We ran DFT-r2SCAN on hexagonal NaBaP (P-62m, No. 189) and found that its powder SHG coefficient is 26.5 pm/V, its d_max for E(2ω) ∥ E(ω) is 38.4 pm/V and its Miller coefficient is 0.105 pm/V.

We ran r2SCAN+rVV10 on CuS2F (C2221) (at 300 K) and found that its 50% quantile of the κL-weighted phonon frequency distribution for a 100 nm grain size is 78 1/cm and its 90% quantile of the κL-weighted phonon frequency distribution for a 100 nm grain size is 220 1/cm.

When FeSi-type CrSi is calculated with DFT-r2SCAN, the enthalpy of formation is -0.17 eV per atom. Measurements on it find a formation enthalpy of -0.325 eV/atom (298 K).

When RbLu(SO4)2 (P2/c) is calculated with DFT-r2SCAN, the average volume per atom is 14.1 Å3/atom.

We ran DFT-r2SCAN on Ba4CaF10 (I4/m) (at 300 K) and found that its κL,a is 2.1 W/mK, its κL along b is 2.1 W/mK and its κph ∥ c is 2.4 W/mK.

When p-type carriers in 2H-MoSeS (P63mc, No. 186) is calculated with HSE06 with spin–orbit coupling, the (PF/τ)_max (300 K) is 3.8 ×10¹⁰ W/(m K² s), the (PF/τ)_max (600 K) is 12 ×10¹⁰ W/(m K² s) and the (PF/τ)_max (900 K) is 25 ×10¹⁰ W/(m K² s).

When hexagonal SrCaAs2 (P-62m, No. 189) is calculated with HSE06 with spin–orbit coupling, the undoped Seebeck coefficient at 300 K is -478 μV/K, the undoped Seebeck coefficient at 600 K is -318 μV/K and the undoped Seebeck coefficient at 900 K is -251 μV/K.

When monoclinic CaAl2SiO6 (Cc, No. 9) is calculated with DFT-r2SCAN, the root mean square displacement (RMSD) of Si along the crystallographic a axis at 298 K is 0.055 Å, the root mean square displacement (RMSD) of Si along the crystallographic b axis at 298 K is 0.058 Å, the rms displacement of Si along c at 298 K is 0.057 Å, the root mean square displacement (RMSD) of O along the crystallographic a axis at 298 K is 0.072 Å, the root mean square displacement (RMSD) of O along the crystallographic b axis at 298 K is 0.073 Å and the rms displacement of O along c at 298 K is 0.072 Å.

When cubic GaAl3Sb4 (P-43m, No. 215) is calculated with r2SCAN+rVV10 and r2SCAN, the largest squared electromechanical coupling factor for thickness-shear vibration is 0.3 %, the max. e31,f (clamped film) is 0.12 C m⁻² and the (e31,f²/ε)_max is 0.1 GPa.

We ran HSE06 with spin–orbit coupling on orthorhombic Cd2ZnSe3 (Imm2, No. 44) and found that its undoped Seebeck coefficient at 900 K is -647 μV/K.

We ran DFT-r2SCAN on tetragonal BaPr2ZnO5 (I4/mcm, No. 140) (T/K = 300) and found that its median mean free path of heat carriers is 17 nm, its median phonon group velocity (heat-carrying modes) is 2.6 km/s and its median τ of heat-carrying phonons is 6.4 ps.

We ran DFT-HSE06 on orthorhombic YCoO3 (Pnma, No. 62) and found that its high-frequency dielectric constant ε∞ is 5.61, its optical index n is 2.37, its n_max − n_min is 0.049, its below-bandgap Fresnel reflectance is 0.165 and its clamped-ion polarisability is 7.41 Å³ per formula unit.